We ran r2SCAN+rVV10 with HSE06 band edges on AlInP2(100) [P-4m2] [zincblende (110)] with a SrF2(110) [Fm-3m] overlayer and found that its hole barrier from the film into the substrate is -5.92 eV and its electron barrier from the substrate into the film is 0.961 eV.
We ran r2SCAN+rVV10 with HSE06 band edges on Fm-3m MgO(100) on R-3m Cs2O(0001), fit 2 and found that its hole barrier from the film into the substrate is -3.75 eV and its electron barrier from the substrate into the film is 0.673 eV.